Computed values

The Li_Mg defect in rutile magnesium fluoride in P4_2/mnm was studied in r2SCAN meta-GGA, where its distance from the Li atom to its nearest neighbour, F (charge 0) equals 1.80 Å and its displacement of the Li atom from the lattice site (charge 0) equals 0.29 Å.